Calculated properties

formula & system & method & remark & result \\
\hline
clean TiN(100) surface & reaction Mo(cht)(CO)3 → C10H7MoO3* + H* (by C-H scission, on the surface's metal atoms; Mo(cht)(CO)3 = tricarbonyl(cycloheptatriene)molybdenum) at a full inhibitor layer of ethanol (bound by EtOH → C2H5O* + ½ H2; 6.7 per nm²), less one molecule per cell,, 10 Pa gas pressure, 1.78 nm² cell & transition-state theory on r²SCAN+rVV10 & not checked against measurements; with estimated vibrations & log10 of the prefactor of the reaction from the adsorbed state in s⁻¹ (250 °C) 10.8; log10 of the rate constant of the reaction from the adsorbed state in s⁻¹ (250 °C) -11.3 \\
amorphous HfO$_2$ surface with an OH density of 6.7 nm⁻² & reaction [C3H7O]* + Hf(NMe2)4 → NMe2* + [C3H7O]Hf(NMe2)3 (Hf(NMe2)4 = tetrakis(dimethylamido)hafnium) at a full inhibitor layer of isopropanol (bound by iPrOH + OH* → C3H7O* + H2O; 5.0 per nm²), 10 Pa gas pressure, 1.19 nm² cell & transition-state theory on HSE06-D3(BJ)//r²SCAN+rVV10 & not checked against measurements; from a constrained structure, not a true saddle; one patch of a glass that a learned potential made; the separated products may be too high; the top may be a constrained point on the way into the layer; with estimated vibrations & log10 of the net rate per site in s⁻¹, ignoring competing reactions (150 °C) -33.5; log10 of the net rate per site in s⁻¹, ignoring competing reactions (250 °C) -28.5; log10 of the net rate per site in s⁻¹, ignoring competing reactions (350 °C) -25.2 \\
amorphous SiO$_2$ surface with an OH density of 4.1 nm⁻² & bis(1-dimethylamino-2-propoxo)nickel adsorbed, 10 Pa gas pressure, 1.45 nm² cell & transition-state theory on optB88-vdW//r²SCAN+rVV10 & not checked against measurements; one patch of a glass that a learned potential made; the slab has a lower form & log10 of the equilibrium fractional coverage by the intact molecule, ignoring reactions (250 °C) 0.0 \\
W (110), bare & tetrakis(dimethylamido)hafnium adsorbed on a full inhibitor layer of butanethiol (bound by BuSH → C4H9S* + ½ H2; 6.1 per nm²), less one molecule per cell,, 10 Pa gas pressure, 1.48 nm² cell & transition-state theory on r²SCAN+rVV10 & not checked against measurements; the reference layer relaxed to a lower form; with estimated vibrations & log10 of the equilibrium fractional coverage by the intact molecule, ignoring reactions (250 °C) -9.7 \\
Ru(0001), with a quarter layer of O in hcp hollows (2×2) & MoO2Cl2 adsorbed on a full inhibitor layer of (dimethylamino)trimethylsilane (bound by SiMe3(NMe2) → SiC3H9* + C2H6N*; 1.1 per nm²), less one molecule per cell,, 1.76 nm² cell & rev-vdW-DF2//r²SCAN+rVV10 & not checked against measurements & molecular adsorption energy (negative if bound) -2.03 eV \\